Simulation summary

Calculations on ordered Sn₀.₅Si₀.₅O₂ (space group Cmmm, orthorhombic) (under biaxial strain of +1.6% in the (100) plane, other dimensions fixed) with GW (G₀W₀@PBE) yield a computed bandgap energy of 3.19 eV.